Rb2CrCl4 (space group P21/c) by r2SCAN+rVV10 -> density 2.92 g/cm³, energy above competing phases 49 meV/atom, cohesive energy 3.46 eV/atom; vs lab value: Rb2CrCl4 (phase not stated): density = 2.91 g/cm³